r2SCAN gives an Rh atom inserted into amorphous Si2N2O (net charge 0, mean of per-cell minimum-energy sites) (remark: this method missed its lab check; a learned potential made the glass; the guest binds to a flaw of the glass in some cells) a nearest-neighbor distance of Rh of 2.10 angstrom.